Simulation summary

Ba4C4BrCl (C2) by MACE-MPA-0 (machine-learned potential) => formation energy from the elements -0.8 eV atom⁻¹
InGa4NAs4 (R3m) by HSE (remark: doubtful: it includes the strain energy of another functional's geometry) => formation energy from the elements -0.3 eV atom⁻¹
Rh2Ge (Pnma) by PET-OMat-S (machine-learned potential) => formation energy from the elements -0.5 eV atom⁻¹
Sr2FeCoN4 (Cmc21) by PET-OMat-S (machine-learned potential) => formation energy from the elements -0.5 eV atom⁻¹
Nb3VO8 (C2/m) by GGA-PBEsol (remark: doubtful: two programs disagree under PBEsol) => formation energy from the elements -2.4 eV atom⁻¹
Ti4C3O (R-3m) by r²SCAN => formation energy from the elements -1.5 eV atom⁻¹
Hf4SSe6Te (Cm) by r2SCAN+D3(BJ) => formation energy from the elements -1.5 eV atom⁻¹
Pd4Cu3Ga2 (P-3m1) by PET-OMat-S (machine-learned potential) => formation energy from the elements -0.4 eV atom⁻¹
Sc2Pd2Ga (Immm) by PBEsol+D3(BJ)+SOC (remark: doubtful: it includes the strain energy of another functional's geometry) => formation energy from the elements -0.8 eV atom⁻¹
Ti4FeRh (P4/mmm) by r2SCAN+rVV10 => formation energy from the elements -0.4 eV atom⁻¹
Pd4Pt2Ge3 (Amm2) by HSE => formation energy from the elements -0.7 eV atom⁻¹
Ni10PbSiAs2 (I4/mmm) by GGA-PBEsol => formation energy from the elements -0.2 eV atom⁻¹